| crystal | system | method | remark | result |
|---|---|---|---|---|
| H-covered Si0.5Ge0.5(001)-2×1, strained to the lattice of Si (−2.0%) | reaction H* + H* → H2(g) (recombinative desorption) at neighbouring atoms of two dimers in one row (Si-H and Si-H), 2.36 nm² cell | RPBE//r2SCAN+rVV10 | not checked against measurements; one random arrangement of the alloy | energy of reaction to the separated products 2.14 eV; reaction energy, final state = products on the surface before desorption 2.17 eV; energy needed to release the adsorbed product into the gas phase -0.03 eV |
| amorphous SiO2 with 4.1 OH per nm² | reaction O-H* + (O)2Zr(NMe2)2* → (O)3Zr(NMe2)* + HNMe2 (later ligand exchange; following O-H* + Zr(NMe2)4 → O-Zr(NMe2)3* + HNMe2 and then O-H* + O-Zr(NMe2)3* → (O)2Zr(NMe2)2* + HNMe2; the grafted Zr is bonded to two O of the surface), 1.45 nm² cell | ωB97M-V//r2SCAN+rVV10 | not checked against measurements; may be largely strain; one patch of a glass that a learned potential made | energy of reaction to the separated products 0.10 eV; reaction energy, final state = products on the surface before desorption -0.96 eV; energy needed to release the adsorbed product into the gas phase 1.06 eV |
| NH3* + F* → NH2* + HF* step on the (321) surface of Mo | - | r2SCAN+rVV10//rev-vdW-DF2 | not checked against measurements | ΔE of reaction with adsorbates at infinite separation 0.90 eV |
| *N(CH3)3 → *CH3N(CH2)CH3 + *H on the Al/Rh-terminated RhAl(110) facet | - | rev-vdW-DF2 | not checked against measurements | ΔE of reaction with adsorbates at infinite separation -0.01 eV |
| amorphous Al2O3 surface bearing 7.2 OH groups per nm² | reaction [C4H10O3P]* + Mo(CO)6 → [C4H10O3P]Mo(CO)5* + CO at a full inhibitor layer of butylphosphonic acid (bound by BuPO3H2 + OH* → PC4H10O3* + H2O; 5.4 per nm²), less one molecule per cell,, 1.11 nm² supercell | HSE06-D3(BJ)//r2SCAN+rVV10 | not checked against measurements; one patch of a glass that a learned potential made; the reference layer relaxed to a lower form; the slab has a lower form | final-state energy with products adsorbed, relative to reactants at infinite separation 1.20 eV; overall reaction energy, separated reactants to separated products 1.21 eV |
| elementary step CH3C(C)NCHCHN* → CH3CC* + NCHCHN* on NiAl(110) with mixed Al/Ni termination | - | optB88-vdW//rev-vdW-DF2 | not checked against measurements | ΔE of reaction with adsorbates at infinite separation -0.04 eV |
| decomposition of adsorbed CH2NH to adsorbed CH2 and adsorbed NH on Al-terminated θ-CuAl2(001) | - | rev-vdW-DF2 | not checked against measurements | ΔE of reaction with adsorbates at infinite separation -0.94 eV |
| *CH3CNCH2 → *CH2CNCH2 + *H on the Ni/Si-terminated NiSi(111) facet | - | r2SCAN+rVV10//rev-vdW-DF2 | not checked against measurements; the surface itself rearranges | ΔE of reaction with adsorbates at infinite separation -0.33 eV |
| otherwise H-passivated 4H-SiC(000-1) | reaction SiHCl(g) → SiHCl* (addition to dangling bonds; the Si atom bridges the two sites) at two neighbouring top atoms (bare C and bare C), 0.98 nm² surface cell | RPBE//r2SCAN+rVV10 | not checked against measurements | overall reaction energy, from the separated reactants to the product -4.01 eV |
| Ag(111) whose terrace holds 3.5 F atoms per nm² | etch step *AgF + *F → AgF2(g) (the Ag is an adatom, and takes F from the terrace), 1.15 nm² surface cell | RPBE//r2SCAN+rVV10 | not checked against measurements; the open-shell product is less sure | E_rxn to the isolated products 2.03 eV; energy of the desorbed gaseous product relative to its adsorbed state 2.24 eV; E_des of the product from its lowest-energy adsorbed state found 2.30 eV |
| amorphous HfO2 surface bearing 6.7 OH groups per nm² | reaction HfCl4 → HfCl3* + Cl* at a full inhibitor layer of butanethiol (bound by BuSH + OH* → C4H9S* + H2O; 3.3 per nm²), 1.19 nm² supercell | rev-vdW-DF2//r2SCAN+rVV10 | not checked against measurements; one patch of a glass that a learned potential made | final-state energy with products adsorbed, relative to reactants at infinite separation -0.57 eV |
| breakup of surface-bound Ti(CH3CH(CH2)CH3)Cl3 into TiCl3 and CH3CH(CH2)CH3 adsorbates on aluminum-terminated gamma-TiAl(110) | - | rev-vdW-DF2 | this method puts whole depositions too far uphill | ΔE of reaction with adsorbates at infinite separation 0.35 eV |
| decomposition of surface-bound SiC into carbon and Si adatoms on Rh(111) | - | RPBE//rev-vdW-DF2 | not checked against measurements | ΔE of reaction with adsorbates at infinite separation -0.39 eV |
| Ge(001)-(2×1):H at an in-plane strain of −1.5% | reaction H* + H* → H2(g) (recombinative desorption) at the two atoms of one dimer (Ge-H and Ge-H), 2.48 nm² surface cell | r2SCAN+rVV10 | not checked against measurements | energy of reaction to the separated products 1.40 eV; reaction energy, final state = products on the surface before desorption 1.35 eV; energy needed to release the adsorbed product into the gas phase 0.06 eV |
| CH3OH* → CH3O* + H* on Ru(10-11) | - | rev-vdW-DF2 | not checked against measurements | ΔE of reaction with adsorbates at infinite separation -0.95 eV |
| SiHN(C(CH3)(NCH3))(CH3)* → SiN(C(CH3)(NCH3))(CH3)* + H* on the Si-terminated CoSi2(111) surface | - | optB88-vdW//rev-vdW-DF2 | not checked against measurements | ΔE of reaction with adsorbates at infinite separation -0.21 eV |